DFT results

compound; space group; system; functional; remark; result; expt.
Ti₃Bi; C2; neutral titanium self-interstitial, in the titanium-rich limit, using a cell of 32 atoms; rev-vdW-DF2; doubtful: it includes the strain energy of another functional's geometry; E_form 1.33 eV; -
Sn₂HfSiO₆; R3; -; hybrid DFT (HSE06); -; "calculated largest Eg near the Fermi energy 2.969 eV; calculated HOMO-LUMO gap 2.969 eV"; -
BaAl₂Se₄; Cccm; -; AM05; -; orientationally averaged effective hole mass (harmonic average) 0.691 m_0; -
Sr₂CuO₂ClBr; I4mm; -; hybrid DFT (HSE06); -; average DOS within approximately ±0.2 eV of the Fermi level 0.092 states/eV per atom; -
W2Ir3RhAl2; I4mm; -; hybrid DFT (HSE06); -; compression modulus 303 GPa; -
ordered Ga₀.₅Al₀.₅P; C2; neutral phosphorus-on-gallium antisite defect (site 1 of 4), simulation box of 32 atoms; DFT (r2SCAN); -; "average outward breathing displacement of the defect's nearest neighbours 0.026 angstrom; maximum host-atom displacement Δr_max 0.048 angstrom"; -
PdNiCu; I4mm; (110) facet, 3.7 Å thin film; hybrid DFT (HSE06); doubtful: the cells may be in different spin or electronic states, so their differences needn't come from the stated change; "average DOS within approximately ±0.2 eV of the Fermi level 0.395 states/eV per atom; spin polarization near the Fermi level -21.04 %; max. atomic spin moment ms 1.141 μB"; -
Sr₃In₄Ge₂; C2/m; (010) facet, 6.9 Å thin film; BEEF-vdW; -; E_vac − EF 3.56 eV; -
Ru₃CuAl₂; P3̄m1; (101̄0) facet, 14.5 Å thin film; rev-vdW-DF2; -; average DOS within approximately ±0.2 eV of the Fermi level 0.866 states/eV per atom; -
In4GaN5; R3m; neutral F interstitial, 30-atom cell; rVV10; -; "net spin magnetization integrated over the cell 1 μB; max. atomic spin moment ms 0.541 μB"; -
MgSc₂Fe; P4/mmm; -; DFT-PBEsol; -; formation energy -0.16 eV per atom; -
wurtzite-stannite Cu₂ZnGeS₄; -; carbon-for-germanium substitution, on 1 of 4 sublattice sites; evGW0@r2SCAN; -; "calculated largest Eg near the Fermi energy 1.489 eV; calculated HOMO-LUMO gap 1.489 eV"; undoped Cu2ZnGeS4 (orthorhombic, Pmn21): band gap 2.0 eV
ordered CuIn₀.₅Al₀.₅Te₂; I4̄; -; PBEsol+D3(BJ); doubtful: it includes the strain energy of another functional's geometry; formation energy -0.08 eV per atom; -
BaAg4Sb2; P42/mnm; (100) surface, 12.7 Å film; hybrid DFT (HSE06); doubtful: it includes the strain energy of another functional's geometry; γ_surf 0.55 J m-2; -
InTe; I4/mcm; scandium-for-indium substitution (4-fold site), on 1 of 16 sublattice sites; DFT-PBEsol; -; ΔE_sub -1.76 eV; -
Al₆N₅P; R3; -; B1WC; -; calculated energy gap 3.74 eV; -
TaW2Mo2Si10; I4/mmm; Sb substituting for Si (next to 1 Mo, 5 Si and 4 W), 10% Sb; vdW-DF3-opt1; -; average DOS within approximately ±0.4 eV of the Fermi level 0.258 states/eV per atom; -
V₅Se₄; I4/m; lutetium-for-vanadium substitution (12-fold site), on 1 of 15 sublattice sites; MS1; -; average DOS within approximately ±0.4 eV of the Fermi level 0.667 states/eV per atom; -
RbAlSe2; C2/c; -; hybrid DFT (HSE06); -; cell volume per atom 32.8 Å^3/atom; -
ordered Cs₀.₇₅Rb₀.₂₅GdSe₂; R3̄m; -; DFT-PBEsol; -; calculated energy gap 1.33 eV; -
RbK₂I₃; P3̄m1; (101̄0) facet, 13.1 Å thin film; WC; doubtful: it includes the strain energy of another functional's geometry; γ_surf 0.28 J m-2; -
LaY3Hf2Zr2O14; C2/m; -; DFT (r2SCAN); doubtful; orientationally averaged effective hole mass (harmonic average) 0.815 m_0; -
CrMn₂Ni; P4/mmm; (110) facet, 8.2 Å thin film; optB88-vdW; doubtful; calculated energy gap 0.00 eV; -
La₂Pd₂O₅; P4₂/m; (110) facet, 9.4 Å thin film; TASK; -; conduction band minimum below the vacuum level 1.64 eV; -